Calculated properties

Formula & Space group & Method & Result \\
\hline
LaPt$_{4}$In & F$\bar{4}$3m & r2SCAN & states at the Fermi level per eV per atom of its element (La 5d) 0.27; states at the Fermi level per eV per atom of its element (La 4f) 0.064; states at the Fermi level per eV per atom of its element (Pt 5d) 0.38; states at the Fermi level per eV per atom of its element (In 5s) 0.029; states at the Fermi level per eV per atom of its element (In 5p) 0.55 \\
Ta$_{2}$VSe$_{6}$ & C2/m & r2SCAN+rVV10 & states at the Fermi level per eV per atom of its element (Ta 5d) 0.17; states at the Fermi level per eV per atom of its element (V 3d) 1.03; states at the Fermi level per eV per atom of its element (Se 4p) 0.087 \\